When Re diffusing by the vacancy mechanism in NiAl (nickel monoaluminide) [Pm-3m] (substituting for Al, as a complex with a vacant Al site) is calculated with RPBE on r2SCAN geometries (remark: the same calculation in r2SCAN missed its lab check; an upper bound), the activation energy of diffusion at a fixed vacancy concentration is 1.61 eV. We ran RPBE on r2SCAN geometries on Ir diffusing by the vacancy mechanism in TaC (tantalum(IV) carbide) [Fm-3m] (substituting for Ta, as a complex with a vacant Ta site) (remark: the same calculation in r2SCAN missed its lab check) and found that its activation energy of diffusion at a fixed vacancy concentration is 4.07 eV. When Sb diffusing by the vacancy mechanism in Ni2Si (dinickel silicide) [Pnma] (from Sb_Ni plus V_Ni, ground-state pair has Sb moved to the Si sublattice, lattice parameters b < a < c) is calculated with r²SCAN (remark: this method missed its lab check; an upper bound), the activation energy of diffusion at a fixed vacancy concentration is 0.78 eV. When Co migration by the vacancy mechanism in HfC [Fm-3m] (on C's site, paired with a vacancy of C) is calculated with optB86b-vdW on r2SCAN geometries (remark: the same calculation in r2SCAN missed its lab check; a lower path may be missing), the activation energy of diffusion at a fixed vacancy concentration is 2.17 eV. We ran PBEsol on r2SCAN geometries on Mo diffusing by the vacancy mechanism in Ru2Al3 intermetallic [I4/mmm] (substituting for Al, as a complex with a vacant Al site) (remark: the same calculation in r2SCAN missed its lab check) and found that its activation energy of diffusion at a fixed vacancy concentration is 0.81 eV. When Hf diffusing by the vacancy mechanism in IrAl intermetallic [Pm-3m] (starting from Hf_Ir + V_Ir, lowest-energy pair with Hf moved to the Al site) is calculated with optB86b-vdW on r2SCAN geometries (remark: the same calculation in r2SCAN missed its lab check; may not be converged with the cell's size; an upper bound), the activation energy of diffusion at a fixed vacancy concentration is 3.58 eV. When Na diffusing by the vacancy mechanism in V2N (divanadium nitride) [P-31m] (V-site substitutional–vacancy pair, vacancy also on the V site) is calculated with RPBE on r2SCAN geometries (remark: the same calculation in r2SCAN missed its lab check), the activation energy of diffusion at a fixed vacancy concentration is 2.26 eV. When vanadium diffusing by the vacancy mechanism in ScAl intermetallic [Pm-3m] (substituting for Sc, as a complex with a vacant Sc site) is calculated with PBEsol on r2SCAN geometries (remark: the same calculation in r2SCAN missed its lab check; the whole cell distorts, so it may depend on the cell's size; an upper bound), the activation energy of diffusion at a fixed vacancy concentration is 1.40 eV. We ran PBEsol on r2SCAN geometries on K migration by the vacancy mechanism in TiC [Fm-3m] (on Ti's site, paired with a vacancy of Ti) (remark: the same calculation in r2SCAN missed its lab check; an upper bound; a lower path may be missing) and found that its activation energy of diffusion at a fixed vacancy concentration is 1.14 eV. We ran optB86b-vdW on r2SCAN geometries on Cd diffusing by the vacancy mechanism in NbC (niobium(IV) carbide) [Fm-3m] (substituting for C, as a complex with a vacant C site) (remark: the same calculation in r2SCAN missed its lab check) and found that its activation energy of diffusion at a fixed vacancy concentration is 2.98 eV. When Be migration by the vacancy mechanism in TiSi2 [Fddd] (on Si's site, paired with a vacancy of Si, axes a < b < c) is calculated with RPBE on r2SCAN geometries (remark: the same calculation in r2SCAN missed its lab check), the activation energy of diffusion at a fixed vacancy concentration is 0.66 eV. When Cr diffusing by the vacancy mechanism in Ti2CN [I41/amd] (ordered compound, not a random alloy, X_Ti–V_Ti pair (X = migrating atom)) is calculated with PBEsol on r2SCAN geometries (remark: the same calculation in r2SCAN missed its lab check), the activation energy of diffusion at a fixed vacancy concentration is 4.03 eV. When Sn diffusing by the vacancy mechanism in V2AlC (vanadium aluminium carbide) [P63/mmc] (substituting for Al, as a complex with a vacant Al site) is calculated with PBEsol on r2SCAN geometries (remark: the same calculation in r2SCAN missed its lab check), the activation energy of diffusion at a fixed vacancy concentration is 0.47 eV. We ran PBEsol on r2SCAN geometries on vanadium diffusing by the vacancy mechanism in OsAl intermetallic [Pm-3m] (from substitutional V on the Os sublattice plus an Os vacancy, the most stable pair having V on an Al site) (remark: the same calculation in r2SCAN missed its lab check; an upper bound) and found that its activation energy of diffusion at a fixed vacancy concentration is 2.40 eV. We ran r²SCAN on Pt diffusing by the vacancy mechanism in Ni2Al3 intermetallic [P-3m1] (substituting for Al, as a complex with a vacant Al site) (remark: this method missed its lab check; an upper bound) and found that its activation energy of diffusion at a fixed vacancy concentration is 1.04 eV. When Ca migration by the vacancy mechanism in W2C [P-31m] (on W's site, paired with a vacancy of W) is calculated with RPBE on r2SCAN geometries (remark: the same calculation in r2SCAN missed its lab check), the activation energy of diffusion at a fixed vacancy concentration is 2.92 eV. When Co diffusing by the vacancy mechanism in ZrC (zirconium(IV) carbide) [Fm-3m] (substituting for C, as a complex with a vacant C site) is calculated with RPBE on r2SCAN geometries (remark: the same calculation in r2SCAN missed its lab check), the activation energy of diffusion at a fixed vacancy concentration is 1.56 eV.